tetragonal Li$_{2}$BeZnSb$_{2}$ in I-42d, no. 122 | DFT (r2SCAN) | density ρ: 4.93 g cm⁻³ | energy relative to competing phases: 4 meV per atom | cohesive energy: 2.65 eV atom⁻¹
cubic NaNiBO$_{3}$ in P2$_{1}$3, no. 198 | r2SCAN+U | density ρ: 3.48 g cm⁻³ | energy relative to competing phases: 66 meV per atom
W2MoTe6 in Cm | r2SCAN+rVV10 | density ρ: 8.72 g cm⁻³ | energy relative to competing phases: 24 meV per atom | cohesive energy: 4.32 eV atom⁻¹
Li4SnS4 in I-42m | DFT (r2SCAN) | density ρ: 2.36 g cm⁻³ | cohesive energy: 3.51 eV atom⁻¹; vs lab value: Li4SnS4 (orthorhombic, Pnma): density 2.552 g/cm³ (X-ray density)
monoclinic Tl$_{7}$Fe$_{2}$F$_{11}$ in C2/m, no. 12 | r2SCAN+U | density ρ: 7.99 g cm⁻³ | energy relative to competing phases: 11 meV per atom
monoclinic ScRh$_{3}$B in Pm, no. 6 | DFT (r2SCAN) | density ρ: 8.46 g cm⁻³ | energy relative to competing phases: 82 meV per atom | cohesive energy: 6.03 eV atom⁻¹ | N(E$_{F}$): 0.68 per eV per atom
LiCaFeF6 in P312 | r2SCAN+U | density ρ: 3.24 g cm⁻³
monoclinic ordered K$_{0.5}$Li$_{1.5}$ZrBr$_{6}$ in C2, no. 5 | DFT (r2SCAN) | density ρ: 3.50 g cm⁻³ | energy relative to competing phases: 31 meV per atom | cohesive energy: 3.52 eV atom⁻¹
ZrMnCu2Be2 in Cmmm | DFT (r2SCAN) | density ρ: 6.31 g cm⁻³ | cohesive energy: 4.18 eV atom⁻¹ | N(E$_{F}$): 0.50 per eV per atom
MoSCl in F-43m | rev-vdW-DF2 | density ρ: 4.78 g cm⁻³ | energy relative to competing phases: -10 meV per atom
orthorhombic BaTe$_{2}$O$_{6}$ in Cmcm, no. 63 | DFT (r2SCAN) | density ρ: 6.12 g cm⁻³ | energy relative to competing phases: -21 meV per atom | cohesive energy: 4.30 eV atom⁻¹
Li5Fe3O8 in P2/m | PBE+U | density ρ: 3.80 g cm⁻³